Simulation summary

r2SCAN-D4//ωB97X-D3(BJ) gives the gas-phase dissociation BMe2(OSiMe3) → BMe(OSiMe3) + CH3 (remark: not checked against measurements) a bond dissociation energy at 0 K of 3.98 eV.
r2SCAN on r2SCAN+rVV10 geometries gives a C atom (in C10H8Ru; bonded to H, 2 C and Ru; C-C 1.42 to 1.45 Å, C-Ru 2.21 Å; one of 4 alike) of reacted RuCp2 (split into C10H8Ru (on Ir) and 2 × H (on Ir)) on bare Ir(111) (coverage 0.98 per nm²) (remark: other products may be lower) a Bader charge of C (ground state) of -0.09 e, a Bader charge of C (with the core hole, counting its charge) of -1.24 e and an adsorbate's gain of Bader electrons with the core hole (which overstates the charge transfer) of 0.73.
ωB97M-V//ωB97X-D3(BJ) gives the gas-phase dissociation RhI2 → RhI + I (remark: not checked against measurements; a ground state's spin is unsure) a bond dissociation energy at 0 K of 1.75 eV.
r2SCAN+rVV10 gives wurtzite GaN with Li on 12.5% of the cation sites and Ta on 12.5% of the cation sites (stress-free, one quasi-random Ga36Li6Ta6N48 cell, single domain) (remark: not checked against measurements; functionals disagree widely) a piezoelectric constant e33 of -0.22 C/m².
r2SCAN on HSE06 geometries gives H(i) in gallium mononitride (GaN) (charge 0, spin 1/2, about C3v symmetry, nucleus: N with 4 Ga at 1.94 to 1.96 Å, 2.43 Å from the atom with the most spin, mean of 3 alike) (remark: this charge is never the stable one; in a test radical the isotropic part was over 25% off the all-electron value) an isotropic ¹⁴N hyperfine coupling a of 10.6 MHz and an axial ¹⁴N hyperfine coupling b (A∥ = a + 2b) of 2.59 MHz.
r2SCAN + T-matrix and Boltzmann transport predicts that N(O) in rutile germanium(IV) oxide (direction-averaged, defect charge -1, carrier-phonon scattering not included) (remark: this method missed its lab check on dopants that give free carriers; the defect's scattering is probably a little low) has a lattice thermal conductivity at 300 K (1e17 defects/cm³) of 53.5 W/(m K), a lattice thermal conductivity at 300 K (1e18 defects/cm³) of 53.5 W/(m K), a lattice thermal conductivity at 300 K (1e19 defects/cm³) of 53.3 W/(m K), a lattice thermal conductivity at 300 K (1e20 defects/cm³) of 51.3 W/(m K) and a lattice thermal conductivity at 300 K (1e21 defects/cm³) of 40.5 W/(m K).
HSE06 at r2SCAN's lattice predicts that the Li(i)-B(Si) complex in elemental silicon (Si) (charge 0, C3v symmetry, local vibrational mode: the 2nd highest of 2, 2-fold degenerate) has a harmonic wavenumber (64-site cell, one k-point) of 583 cm-1.
HSE06 ΔSCF on r2SCAN geometries predicts that the V(O)-B(Si) complex in α-quartz silicon(IV) oxide (charge +1, atom: B with 3 O at 1.35 to 1.37 Å, part of the defect) (remark: such values missed their lab check, which had only other elements; an unsure alignment) has a core-level B 1s binding-energy shift (relative to B on Si's site at charge -1) of 2.17 eV.
transition-state theory on optB88-vdW//r2SCAN+rVV10 gives the reaction O-H* + SiMe3(OMe) → O-SiMe3* + MeOH (SiMe3(OMe) = methoxytrimethylsilane) on OH-terminated amorphous HfO2 (6.7 OH nm⁻²) (1.19 nm² supercell, gas pressure 10 Pa) (remark: r2SCAN+rVV10 missed its lab check on sticking probabilities; one patch of a glass that a learned potential made) a log10 of the net rate per site in s⁻¹, ignoring competing reactions (150 °C) of -1.8, a log10 of the net rate per site in s⁻¹, ignoring competing reactions (250 °C) of -1.8, a log10 of the net rate per site in s⁻¹, ignoring competing reactions (350 °C) of -2.0 and a log10 of the net rate per site in s⁻¹, ignoring competing reactions (450 °C) of -2.1.
B3LYP-D4/C-PCM gives the second transition state in the aqueous cleavage of the Si-O bond of SiF3-OB(OH)3⁻ (a cluster model of borosilicate glass) by HF with H3O⁺ (3 further explicit waters, etchant at 1 mol/L, its parts already together, associative path; at this point: H transfer) a Si-O distance (bond to the leaving group) of 1.685 Å and a magnitude of the imaginary frequency of 608 cm-1.
r2SCAN on r2SCAN+rVV10 geometries predicts that a surface Ru atom (bonded to 9 Ru, and to Br of the adsorbate; 1.2 Å below the adsorbate-free surface's top heavy atom; one of 4 alike) beside reacted SiBr4 (split into Br2Si (on O and Ru) and 2 × Br (on Ru)) on O(2×2)/Ru(0001) surface with hcp-site O at 1/4 ML coverage (adsorbate coverage of 0.99 per nm²) (remark: other products may be lower) has a Bader charge of Ru (ground state) of 0.08 e, a Bader charge of Ru (with the core hole, counting its charge) of -0.21 e and a range of the initial-state Ru 3d5/2 shifts over the like atoms (highest less lowest) of 0.22 eV.
B3LYP-D4/C-PCM predicts that aqueous-phase scission of the silicon–oxygen bond in Si(OH)F2-OSiH3 (a molecular model for SiO2) by the HF2⁻ ion (no further explicit waters, etchant at 1 mol/L, associative path) (remark: this method missed its lab check; with so few waters the separated reactants lie too high, so the etchant seems too reactive) has a Gibbs energy rise at 25 °C (between the two points that set ωB97M-V's barrier) of 48.2 kJ/mol.
HSE06-D3(BJ)//r2SCAN+rVV10 gives the reaction O-H* + Hf(MeCp)2Me2 → O-Hf(MeCp)2Me* + CH4 (Hf(MeCp)2Me2 = dimethylbis(methylcyclopentadienyl)hafnium) on OH-terminated amorphous Ta2O5 (4.7 OH nm⁻²) (1.27 nm² periodic slab model) (remark: r2SCAN+rVV10 missed its lab check on barriers; one patch of a glass that a learned potential made; the saddle covers only part of the step; the slab has a lower form) an activation barrier (from the adsorbed state) of 0.46 eV and a transition-state energy (relative to the separated reactants) of -1.23 eV.
RPBE ΔSCF on r2SCAN+rVV10 geometries predicts that an O atom (in O2Ru; bonded to Ru, and to 3 Mo of the surface; one of 2 alike) of reacted RuO4 (split into ORu (on Mo) and 3 × O (on Mo)) on adsorbate-free Mo(110) (adsorbate coverage of 0.89 per nm²) (remark: its lab check passed, but had no case like this; other products may be lower) has a core-level O 1s binding energy (from the Fermi level, calibrated to one measured line) of 530.63 eV.
LAK gives orthorhombic rhodium monogermanide (r2SCAN-optimized geometry with lattice parameters b < a < c) a ballistic conductance per area (across the (111) plane) of 0.654 ×10¹⁵ S/m².
PBEsol with a finer k-mesh on r2SCAN+rVV10 geometries predicts that a shorted FeCAP made of (001)-oriented Pca21 HfO2 and Re(0001) electrodes (8-cation-plane film, Re (hcp) strained to match, abrupt contacts, single-domain state, P vs. cubic fluorite) (remark: the same calculation in r2SCAN+rVV10 missed its lab check; the electrode is strained by up to 5.3%; includes any change in the interface's bonding) has a change in the electron barrier on polarization switching (pointing away from the electrode minus toward it) of -0.97 eV.
ωB97M(2)//PBE0-D3(BJ) predicts that the gas-phase reaction Al(N(CH3)2)2Br → Al(N(CH3)2)(CH3N)Br + CH3 (remark: not checked against measurements) has a reaction enthalpy at 298 K of 371.5 kJ/mol.
rev-vdW-DF2//r2SCAN+rVV10 predicts that H2O2 on 4H-SiC(0001) terminated by one H atom per surface Si atom (molecular adsorption, coverage 1.02 nm⁻²) (remark: not checked against measurements; at best metastable, as a reacted form is lower in r2SCAN+rVV10) has an adsorption energy (negative if bound) of -0.15 eV.
r2SCAN with HSE06 band edges gives N(O) in wurtzite beryllium monoxide in P63mc (remark: such peaks were too low in GaN; this method missed its lab check on levels) an emission peak if radiative (electron capture at charge 0) of 5.26 eV.
CCSD(T)//ωB97X-D3(BJ) predicts that the gas-phase dissociative electron attachment e⁻ + RuCp → Ru + Cp⁻ (remark: not checked against measurements; some of this molecule's thresholds have a large triples correction; an atom's spin-orbit lowering may be too small) has a thermochemical threshold energy at 0 K of 1.60 eV.
r2SCAN+rVV10 predicts that one Hf atom on free-standing nanoporous graphene with a pore made by removing one carbon hexagon, its 6 rim atoms replaced by O (relaxed adsorption geometry) (remark: this method missed its lab check) has a distance from the sheet's mid-plane of 0.01 Å.
LC-ωPBE-D3(BJ)/SMD//B3LYP-D4 gives the breaking of the Al-O bond in a cluster model of Al2O3, Al(OH)2(H2O)-OAl(OH)2(H2O), on reaction with Cl⁻ in the aqueous phase (with 3 extra explicit water molecules and 1 M etchant, route where the new group first attaches to the metal) (remark: this method missed its lab check; the change with temperature is unreliable; the metal has fewer neighbors than in many solids, so may react far more easily than its film; the metal may hold too few waters; ωB97M-V's barriers on metals are below measured ones; forms with a further bridge, which can be much lower, were left out) a log10 of the Eyring rate per bond in s⁻¹ (80 °C, 1 mol/L of etchant) of 5.8.
GGA-PBEsol predicts that a 4-atom Pd cluster on bare β-Mo2N(001) (lowest-energy isomer identified, without surface reaction) (remark: the same calculation in r2SCAN+rVV10 missed its lab check) has a binding energy per atom against isolated adatoms (positive if bound) of -0.06 eV, an energy to detach one atom as an isolated adatom of 0.32 eV, an energy per atom relative to the bulk metal of 0.04 eV and a binding energy per atom against free atoms (positive if bound) of 4.40 eV.
ωB97M-V//ωB97X-D3(BJ) gives gaseous As(OEt) (name: ethoxoarsenic) a change in the cation's energy on relaxing from the neutral's geometry of -0.32 eV and a change in the anion's energy on relaxing from the neutral's geometry of -0.12 eV.
r²SCAN gives a Ga atom (bonded to 4 O and 1 H; to 4 O without the defect; 1.86 Å from the defect) at interstitial H (charge -1; as H on metal; nearest metals Ga at 1.6 Å, Ga at 1.9 Å, Ga at 2.6 Å, Zn at 2.7 Å and Zn at 3.2 Å) in amorphous Ga-Zn-O with Ga:Zn = 2:1 (remark: not checked against measurements; a learned potential made the glass; usually not the lowest form at this charge; without the cell's charged background, about 0.2 eV higher per unit of positive charge; with the core hole its sign may differ) an initial-state Ga 1s binding-energy shift (relative to its element's mean in the defect-free film) of 0.46 eV and an initial-state Ga 1s binding-energy shift (relative to the same atom without the defect) of 0.43 eV.
harmonic transition-state theory on optB88-vdW//rev-vdW-DF2 gives the reaction CHOH* → CH* + OH* on Ni-terminated δ-Ni2Si(100) (axes b < a < c) (remark: the same calculation in rev-vdW-DF2 missed its lab check on barriers) a log10 of the forward rate constant in s⁻¹ (200 °C) of 3.0, a log10 of the forward rate constant in s⁻¹ (300 °C) of 4.8, a log10 of the forward rate constant in s⁻¹ (400 °C) of 6.0 and a log10 of the backward rate constant in s⁻¹ (300 °C, per site at unit coverages) of -1.3.
HSE06 gives P on O's site in wurtzite ZnO in P63mc (charge 0, spin 1/2, about C1 symmetry, nucleus: Zn with 3 O at 1.95 to 1.98 Å and 1 P at 2.29 Å, 2.29 Å from the atom with the most spin) a quadrupole coupling eQVzz/h of ⁶⁷Zn of 14.3 MHz, a field-gradient asymmetry η of 0.81, a net spin on the atom (in its Voronoi cell) of 0.053 electrons, a net s spin on the atom (in its PAW sphere) of 0.003 electrons, a net p spin on the atom (in its PAW sphere) of 0.016 electrons and a net d spin on the atom (in its PAW sphere) of 0.018 electrons.
LAK predicts that HfPtAl in P-62c (r2SCAN lattice parameters and atomic positions) has a mean Fermi velocity of 2.63 ×10⁵ m/s.
a collision-limit estimate on PBE0-D3(BJ) gives the gas-phase reaction NbI2 → NbI + I (remark: not checked against measurements) a log10 of an upper bound on the high-pressure rate constant in s⁻¹ (200 °C) of -21.5, a log10 of an upper bound on the high-pressure rate constant in s⁻¹ (300 °C) of -14.9 and a log10 of an upper bound on the high-pressure rate constant in s⁻¹ (400 °C) of -10.4.
ωB97M-V//ωB97X-D3(BJ) gives the gas-phase dissociative electron attachment e⁻ + SnCl4(NMe3) → SnCl3(NMe3) + Cl⁻ (remark: not checked against measurements) a thermochemical threshold energy at 0 K of -0.22 eV.
ωB97M-V//ωB97X-D3(BJ) gives the gas-phase dissociative ionization e⁻ + TiF4 → TiF3 + F⁺ + 2 e⁻ (remark: not checked against measurements) a thermochemical threshold energy at 0 K of 23.00 eV.
HSE06 on r2SCAN geometries gives an In atom (neighbours O at 2.14, 2.16, 2.18, 2.22 and 2.31 Å; nearest metal Ga at 3.11 Å; 2.08 Å from the defect) at an O vacancy (charge +1; the missing O was bonded to 2 In and 1 Zn; nearest metals In at 2.1 Å, In at 2.1 Å, Zn at 2.7 Å, Zn at 3.6 Å and Zn at 3.7 Å) in low-density amorphous InGaZnO4 (5.53 g/cm³) (remark: not checked against measurements; a learned potential made the glass; it may ionize in a larger cell; this method's Ga and In couplings were 30 to 70% too small in two measured radicals; the isotropic part lacks core polarization; this form is never the stable one in HSE06) an isotropic ¹¹⁵In hyperfine coupling of 1607 MHz, a principal ¹¹⁵In hyperfine value (smallest in size) of 1566 MHz, a principal ¹¹⁵In hyperfine value (middle in size) of 1568 MHz and a principal ¹¹⁵In hyperfine value (largest in size) of 1688 MHz.